Simulation summary

underdense amorphous InGaZnO4 of density 4.75 g/cm³, In atom (with a share of the trapped electrons; neighbours O at 2.14, 2.20 and 2.38 Å; nearest metal Zn at 2.75 Å; 3.74 Å from the defect) at an O vacancy holding one H (charge -1; as H on metal; the missing O was bonded to 2 In and 1 Ga; nearest metals Ga at 1.7 Å, In at 1.9 Å, Ga at 3.3 Å, Zn at 3.6 Å and In at 3.7 Å) by LAK ΔSCF on r2SCAN geometries (remark: not checked against measurements; a learned potential made the glass; it may ionize in a larger cell; metals trap two of the electrons, and in HSE06 such forms are almost never as stable as charge +1; without the cell's charged background, about 0.2 eV higher per unit of positive charge) -> ΔEB(In 3d) with respect to the pristine-film In average -1.24 eV